Simulation summary

Within GGA-PBE, PbSiGe2 [R3m, #160] is found to have a density of electronic states g(E) within roughly 0.2 eV on either side of the Fermi level of 0.151 states/eV per atom and an average Fermi velocity of 6.007 10⁵ m/s.
Cu3MnO3 [P4_2/mnm, #136] was studied in PBE+U, where its mean atomic volume equals 12 A^3/atom.